Simulation summary

Within DD-PBE0, Ge self-diffusion along the Σ9 (221)[1-10] symmetric tilt grain boundary in diamond-cubic Ge (charge state 0) (remark: not checked against measurements; a filled level lies in the conduction band, so the defect's own charge may not be the cell's; its electronic state is unsure) is found to have an energy barrier for migration of germanium self-interstitials parallel to [1-10] of 0.37 eV.